Computed values

1. Fe<sub>2</sub>Ir<sub>5</sub>Ni<sub>2</sub> (C2/m), (100) slab, 10.5 Å film: r2SCAN (remark: not the ground state) surface energy 3.20 J/m2
2. ordered Rb<sub>0.6</sub>Li<sub>0.4</sub>I (Immm), (010) slab, 6.1 Å film: HISS (remark: doubtful: it includes the strain energy of another functional's geometry) surface energy 0.09 J/m2
3. Ni<sub>3</sub>Cu (C2/m), (010) slab, 6.2 Å film: PET-OMat-S (machine-learned potential) surface energy 2.28 J/m2
4. SrSnS<sub>2</sub>F (P4/nmm), (100) slab, 5.8 Å film: SCAN+rVV10 (remark: doubtful: it includes the strain energy of another functional's geometry) surface energy 0.72 J/m2
5. TaPdZn<sub>2</sub> (P4/mmm), (110) slab, 8.1 Å film: SevenNet-0 (machine-learned potential) surface energy 1.61 J/m2
6. ordered WSi<sub>1.5</sub>Ge<sub>0.5</sub> (Amm2), (010) slab, 9.1 Å film: r2SCAN surface energy 2.23 J/m2
7. LaAlGe<sub>2</sub> (Cmcm), (001) slab, 7.1 Å film: HSE06 (remark: doubtful: it includes the strain energy of another functional's geometry) surface energy 0.45 J/m2
8. SrNiF<sub>6</sub> (R-3m), (11-20) slab, 3.6 Å film: PBEsol surface energy 0.23 J/m2
9. YGaN<sub>2</sub> (P3m1), (11-20) slab, 7.0 Å film: HSE06 surface energy 0.82 J/m2
10. LiCl (P4<sub>2</sub>/mnm), (101) slab, 10.1 Å film: LDA (remark: doubtful: it includes the strain energy of another functional's geometry) surface energy 0.30 J/m2
11. Co<sub>2</sub>AgCu (R3m), (11-20) slab, 3.9 Å film: PET-OMat-S (machine-learned potential) surface energy 1.57 J/m2
12. Ca<sub>3</sub>Sc<sub>2</sub>HfAs<sub>6</sub> (C2/m), (010) slab, 17.7 Å film: r2SCAN surface energy 0.82 J/m2
13. BaLa2SnO6 (P21/c), (001) surface, 4.4 Å film: PBEsol surface energy 1.27 J/m2
14. Li<sub>2</sub>PtAl (F-43m), (110) slab, 10.6 Å film: r2SCAN surface energy 1.09 J/m2
15. Y3Rh2Sn (P4/mmm), (110) surface, 9.5 Å film: PBEsol surface energy 1.18 J/m2
16. PtAu<sub>3</sub> (Pmmm), (110) slab, 7.0 Å film: r2SCAN+SOC surface energy 1.10 J/m2
17. ZrTiSi (I4/mmm), (001) slab, 7.3 Å film: LDA (remark: doubtful: it includes the strain energy of another functional's geometry) surface energy 1.96 J/m2
18. BaAlGeF (P4/nmm), (101) surface, 7.7 Å film: r2SCAN+SOC (remark: doubtful: it includes the strain energy of another functional's geometry) surface energy 0.71 J/m2
19. Ca<sub>3</sub>N<sub>2</sub> (P-3m1), (10-11) slab, 8.9 Å film: HSE06 surface energy 0.73 J/m2
20. MgZr<sub>3</sub>Pt<sub>2</sub>PdAl<sub>2</sub> (Amm2), (110) slab, 3.5 Å film: r2SCAN+SOC (remark: doubtful: it includes the strain energy of another functional's geometry) surface energy 1.79 J/m2
21. Co2Pt2Cu (Imm2), (110) surface, 6.4 Å film: PBEsol surface energy 1.93 J/m2
22. Pt<sub>2</sub>Au<sub>3</sub>Ag<sub>2</sub> (C2/m), (001) slab, 17.0 Å film: PBEsol surface energy 1.21 J/m2
23. La4PdAg3 (P4/mmm), (110) surface, 13.2 Å film: r2SCAN surface energy 0.79 J/m2
24. Y<sub>2</sub>HfO<sub>5</sub> (Cmcm), (001) slab, 16.1 Å film: MACE-MPA-0 (machine-learned potential) surface energy 1.32 J/m2